First-principles data

Calculations on the initial uptake of MoOF4 after the inhibitor acetic acid (100 Pa; a layer with a one-molecule gap in each cell wherever it stays) on bare (100) face of TiN vs. amorphous SiO2 with 4.1 OH per nm² (precursor partial pressure 10 Pa) with transition-state theory on r2SCAN+rVV10 (no better than guessing on published processes) (remark: this method missed its lab check on sticking probabilities; first steps on ideal surfaces, not a film's selectivity; one patch of a glass that a learned potential made; the limits are for a further step that takes 1 s or no time; the slab has a lower form; this approach missed its lab check on selectivity; uptake on TiN(100) is rough) yield a lower-bound estimate of the decadic logarithm of the uptake-rate ratio of TiN(100) to SiO2 at 250 °C of 0.3 and an upper bound of the log10 uptake-rate ratio of TiN(100) to SiO2 at 250 °C of 5.1.